DFT results

crystal & symmetry & method & optical absorption edge at 1 μm⁻¹ (direct transitions only) [eV] & computed excess of the optical onset over the energy gap [eV] & optical absorption edge at 10 μm⁻¹ (direct transitions only) [eV] & 589 nm absorption coefficient due to k-conserving transitions [per μm] & theoretical maximum power conversion efficiency of a 0.5 μm thick solar cell from direct absorption [%] \\
\hline
PbB$_{12}$H$_{12}$ & P31c, #159 & r²SCAN shifted to the HSE06 gap with spin–orbit coupling & 4.21 & 0.19 & 4.30 & 0.00 & 0.0 \\
RbNa$_2$SbO$_4$ & I$\bar{4}$2m, #121 & r²SCAN shifted to the HSE06 gap & 4.52 & 0.03 & 4.93 & 0.00 & 0.0 \\
cesium rhodium molybdenum oxide CsRhMo$_2$O$_8$ & P$\bar{3}$m1, #164 & r²SCAN shifted to the HSE06 gap & 3.62 & 0.16 & 3.62 & 0.00 & 0.8 \\
magnesium gallium vanadium oxide Mg$_2$GaVO$_6$ & R3, #146 & r²SCAN shifted to the HSE06 gap & 3.67 & 0.03 & 4.03 & 0.00 & 0.6 \\
titanium vanadium oxide Ti$_3$VO$_8$ & C222, #21 & r²SCAN+U shifted to the HSE06 gap & 2.84 & 0.25 & 4.50 & 0.00 & 4.7 \\
AgNiCrF6 & P-31c & r²SCAN+U shifted to the HSE06 gap & 4.85 & 0.20 & 5.00 & 0.00 & 0.0 \\
C$_{15}$H$_{19}$ClN$_2$Pd & P$\bar{1}$, #2 & r²SCAN+rVV10 shifted to the HSE06 gap & 3.44 & 0.01 & 4.49 & 0.00 & 0.7 \\
(H$_3$O)$_2$SnCl$_6$·8H$_2$O & P2$_1$/c, #14 & r²SCAN+rVV10 shifted to the HSE06 gap & 4.94 & 0.28 & 5.19 & 0.00 & 0.0 \\
cesium strontium copper bromide CsSrCuBr$_4$ & P2$_1$/m, #11 & r²SCAN+rVV10 shifted to the HSE06 gap & 4.36 & 0.30 & 5.48 & 0.00 & 0.0 \\
C$_7$H$_{14}$Br$_2$O$_3$ & Pmn2$_1$, #31 & r²SCAN+rVV10 shifted to the HSE06 gap & 6.10 & 0.42 & 6.15 & 0.00 & 0.0 \\
strontium titanium vanadium oxide SrTiV$_2$O$_8$ & C2/c, #15 & r²SCAN shifted to the HSE06 gap & 4.05 & 0.11 & 4.54 & 0.00 & 0.0 \\
Na2CdHfO4 & P2/m & r²SCAN shifted to the HSE06 gap & 4.60 & 0.74 & 5.27 & 0.00 & 0.0 \\
RbGd(SeO$_4$)$_2$ & C2/m, #12 & r²SCAN shifted to the HSE06 gap & 6.44 & 0.35 & 7.03 & 0.00 & 0.0 \\
SrCPH$_6$I$_3$ & Pm, #6 & r²SCAN shifted to the HSE06 gap & 5.06 & 0.41 & 5.42 & 0.00 & 0.0 \\
strontium gallium tantalum oxide Sr$_2$GaTaO$_6$ & C2/m, #12 & r²SCAN shifted to the HSE06 gap & 5.89 & 0.20 & 6.26 & 0.00 & 0.0 \\
CsCe(SeO$_4$)$_2$ & P$\bar{3}$, #147 & r²SCAN shifted to the HSE06 gap & 6.22 & 2.26 & 8.45 & 0.00 & 0.0 \\